Simulation summary

formula & symmetry & system & functional & remark & result & experiment \\
\hline
NaYAgIn (1 1 0) & No. 99 & 7.7 Å thick & GGA-PBE & - & surface energy γ 0.64 J m-2 & - \\
InGa$_3$Se$_3$S & No. 156 & Sn at the In position, biaxially strained by +2% in the ordered crystal's own (0001) plane, 1 out of 4 & r2SCAN+rVV10 & doubtful: it includes the strain energy of another functional's geometry & substitutional energy 1.52 eV & - \\
TaSiC$_2$ & No. 186 & neutral Si vacancy, 32-atom simulation cell, with respect to the elemental phases & PET-OMat-S (machine-learned potential) & - & defect formation enthalpy ΔH$_f$ 3.97 eV & - \\
LiSbTi2S6 & R3 & - & GGA-PBE & - & unit cell dimension a 6.281 angstrom; lattice parameter c 17.83 angstrom & - \\
NiGe & - & slab model of the (001) surface, ca. 12 Å thick, outermost germanium exchanged for silicon & DFT-LDA & - & vacuum work function 4.58 eV & - \\
GeSi$_3$ & No. 31 & neutral Ge vacancy, 32-atom simulation cell, Si-rich chemical potentials & PET-OMAD-S (machine-learned potential) & - & defect formation enthalpy ΔH$_f$ 3.21 eV & - \\
HfTiSi$_4$ (1 1 0) & No. 22 & 6.3 Å thick & GGA-PBEsol & - & average nearest-neighbour interatomic distance 2.482 angstrom; height difference between the highest and lowest nuclei in the film 5.609 angstrom; shortest nearest-neighbor distance 2.415 angstrom & - \\
Ti$_2$BC & - & slab model of the (100) surface, ca. 9 Å thick, in the ordered crystal's own setting, outermost Ti sites occupied by Zr & GGA-PBE & - & vacuum work function 3.10 eV & - \\
body-centered cubic K (1 1 1) & - & 7.5 Å thick & GGA-PBEsol & - & theoretical energy band gap 0.00 eV & bulk K (bcc, Im-3m): band gap = 0 eV (a metal, no gap) \\
HfZrTiN3 & P3m1 & neutral Ti-on-Hf antisite, 24-atom cell & DFT-LDA & - & density of states within about 0.4 eV of the Fermi energy 0.372 states/eV per atom & - \\
Ge$_3$N$_4$ & No. 159 & neutral H interstitial, calculated in a cell of 28 atoms & GGA-PBEsol & - & max. displacement of host atoms 0.125 angstrom & - \\
In$_2$SeS & No. 156 & isolated sheet, 3 monolayers & DFT-LDA & doubtful & electron affinity χ 5.26 eV & - \\
Mo$_4$SSe$_7$ & No. 8 & neutral Mo vacancy (site 4 of 4), calculated in a cell of 24 atoms & r²SCAN & - & theoretical highest occupied to lowest unoccupied eigenvalue gap 0.000 eV & - \\
ScNi$_2$Si$_2$ & No. 139 & - & PET-OMat-S (machine-learned potential) & - & atomic volume 13.9 Å^3/atom & - \\
Hf$_2$TiN$_3$ (0 0 1) & No. 71 & 14.0 Å thick & GGA-PBEsol & - & vacuum work function 3.62 eV & - \\
Si$_5$GeN$_8$ & No. 9 & B at the Si position (site 2 of 5), 1/10 substitution & DFT-LDA & doubtful: the moment doesn't fit the electron count, so bands are partly filled on this k-mesh & total spin magnetic moment of the cell 0.887 μ_B; largest single-site spin moment (m$_{max}$) 0.356 μ_B & - \\
CaBi$_2$ (0 0 1) & No. 63 & 11.3 Å thick & revPBE+D3(BJ) & - & vacuum work function 3.68 eV & - \\
TiSiGe & F222 & (110) surface, 4.2 Å film & optB88-vdW & doubtful: it includes the strain energy of another functional's geometry & surface energy γ 1.67 J m-2 & - \\
Bi$_2$O$_2$Te (1 0 1) & No. 139 & 7.6 Å thick & r²SCAN & - & surface energy γ 0.41 J m-2 & - \\
AlCu & - & slab model of the (11-20) surface, parent-cubic {110} orientation, with a thickness of about 8 Å & GGA-PBEsol & doubtful & density of states within about 0.2 eV of the Fermi energy 0.486 states/eV per atom & - \\
La$_2$CdSnO$_6$ (0 0 1) & No. 14 & 6.0 Å thick & GGA-PBE & - & E$_{vac}$ − E$_{VBM}$ 5.38 eV & - \\
Nb & - & - & r²SCAN & - & density of states within about 0.2 eV of the Fermi energy 1.399 states/eV per atom; average v$_F$ 6.060 10⁵ m/s & - \\
BeGePAs & No. 160 & S at the As position, 14.3% S substitution & GGA-PBEsol & - & density of states within about 0.4 eV of the Fermi energy 0.125 states/eV per atom & - \\
CuHfZr & No. 12 & - & GGA-PBE & doubtful: it includes the strain energy of another functional's geometry & formation energy per atom -0.07 eV/atom & - \\